{"formula": "Na3Cu5O4", "sg": "Cm, monoclinic", "case": "neutral vacant O site (Va_O) (next to 2 Cu), 24-atom simulation cell, with respect to the elemental phases", "xc": "RPBE", "remark": "doubtful: it includes the strain energy of another functional's geometry", "formation energy [eV]": 3.22}
{"formula": "tetragonal silicon disulfide", "sg": "I-42d, tetragonal", "case": "neutral vacant S site (Va_S), 24-atom host supercell, S-rich regime", "xc": "DFT-r2SCAN", "formation energy [eV]": 2.55}
{"formula": "Al3As2Sb", "sg": "P3m1, trigonal", "case": "neutral Al on the Sb site (Al_Sb), 24-atom simulation cell, with respect to the elemental phases", "xc": "DFT-r2SCAN", "remark": "doubtful: it includes the strain energy of another functional's geometry", "formation energy [eV]": 2.20}
{"formula": "β-GaAlO3(1 0 0) slab", "case": "6.0 Å slab", "xc": "DFT (LDA)", "remark": "doubtful: it includes the strain energy of another functional's geometry", "surface energy [J/m2]": 0.72}
{"formula": "wurtzite GaAs", "sg": "P63mc", "case": "(10-10) surface, 13.7 Å film", "xc": "CHGNet 0.3.0 (machine-learned potential)", "surface energy [J/m2]": 0.21, "experiment": "GaAs (zinc-blende, F-43m): surface energy = 0.86 J/m² ((110) face)"}
{"formula": "Bi2Sb2SeTe5", "sg": "Pm", "xc": "HSE06@PBE", "calculated band gap [eV]": 0.44}
{"formula": "In4Ga3AlN8", "sg": "P3m1, trigonal", "case": "Pb-on-In substitution (Pb_In) (site 2 of 4), on 1 of 12 sublattice sites", "xc": "DFT-PBEsol", "substitution energy [eV]": 2.01}
{"formula": "Ta2NbC3(1 1 0) slab", "sg": "I4/mmm, tetragonal", "case": "8.9 Å slab", "xc": "DFT-PBE", "remark": "doubtful: it includes the strain energy of another functional's geometry", "surface energy [J/m2]": 1.51}
{"formula": "NbWS4", "sg": "C2/m, monoclinic", "xc": "r²SCAN+rVV10", "formation energy [eV/atom]": -1.12}
{"formula": "Li3Mg2(1 1 0) slab", "sg": "C2/m, monoclinic", "case": "9.1 Å slab", "xc": "DFT-PBE", "mean distance to the nearest neighbour [Å]": 2.916, "distance between the film's outermost nuclei [Å]": 7.956, "shortest distance between two atoms [Å]": 2.889}
{"formula": "Mg3Hg3Se5S", "sg": "Cm, monoclinic", "xc": "HSE06@PBE", "calculated band gap [eV]": 1.12}
{"formula": "Mg2ZnO3", "sg": "P2/m", "case": "Al substituting for Zn, 1 in 8", "xc": "AM05", "remark": "doubtful: it includes the strain energy of another functional's geometry", "substitution energy [eV]": -1.36}